DFT results

[PBEsol+SOC] Sc2TeSe (P4/mmm): theoretical bandgap energy = 0.00 eV
[DFT (PBEsol)] ScNb2Rh9 (No. 123), Pt(Rh) center (site 4 of 4), 5.56% Pt-doped: electronic density of states near the Fermi level (within about 0.4 eV) = 0.772 states/eV per atom
[DFT (r2SCAN)] MgCd3Hg4Te8 (No. 6), Pb(Hg) center (site 1 of 4), 1 in every 8 substituted: energy of substitution = 0.13 eV
[HSE12] Co3Si2Ge (No. 164): electronic density of states near the Fermi level (within about 0.4 eV) = 0.129 states/eV per atom, spin polarization near the Fermi level = 28.76 %, maximum local spin moment = 1.092 μ_B
[DFT (PBEsol)] Ce2AuP2O (No. 12): electronic density of states near the Fermi level (within about 0.4 eV) = 2.470 states/eV per atom, spin polarization near the Fermi level = 56.60 %, maximum local spin moment = 0.626 μ_B
[DFT (PBEsol)] LaPd4Sn2 (I4/mcm): electronic density of states near the Fermi level (within about 0.4 eV) = 0.474 states/eV per atom
[PBEsol+DMFT] potassium manganese chloride (KMnCl3) (No. 140), V(K)^{0} center, 30-site supercell: largest paramagnetic-state d-shell local moment at long times = 4.828 μ_B, instantaneous d-shell moment (maximum over sites) = 4.845 μ_B
[r²SCAN+D3(BJ)+SOC] Mg3Pt12Bi (No. 123), V(Pt)^{0} center (site 1 of 5), 32-site supercell: electronic density of states near the Fermi level (within about 0.4 eV) = 0.660 states/eV per atom
[DFT (PBEsol)] Ruddlesden-Popper strontium orthotitanate, Gd(Ti) center, 1 in every 5 substituted: cell length a = 3.969 Å, unit-cell parameter c = 12.46 Å, mean distance between the dopant and its 6 nearest neighbours = 2.140 Å, relative change in volume per atom = 4.859 %
[hybrid DFT (HSE06)] W3MoS2Se6 (No. 187), V(Se)^{0} center (site 2 of 3), 36-site supercell: theoretical width of the largest electronic gap close to EF = 0.830 eV, theoretical energy separation between the highest filled and lowest empty states = 0.830 eV
[MS1] MgZnSSe (P63mc), neutral Mg vacancy, 32-atom cell, from the pure elements (remark: doubtful: it includes the strain energy of another functional's geometry): defect formation enthalpy ΔHf = 5.76 eV
[DFT (r2SCAN)] PbSnSeTe (No. 10), Te(Sn)^{0} center, 32-site supercell: mean outward NN displacement Δr around the defect = 0.127 Å, maximum host-atom displacement = 0.377 Å
[mBJ] β-tellurium trioxide, Rh(Te) center, 1 in every 8 substituted: total spin magnetic moment of the cell = 3 μ_B, maximum local spin moment = 1.006 μ_B
[DFT (r2SCAN)] Hf5Sn3 (P63/mcm), neutral B interstitial, 32-atom cell, Hf-rich: defect formation enthalpy ΔHf = -2.25 eV
[vdW-DF-C09] Li2TlCl3 (No. 71): softest optical mode frequency at q = 0 (negative if unstable) = 51.45 cm^-1
[HSEsol] CuSn4 (No. 125), (101) facet, film thickness 6.4 Å (remark: doubtful: it includes the strain energy of another functional's geometry): E_surf = 0.52 J/m2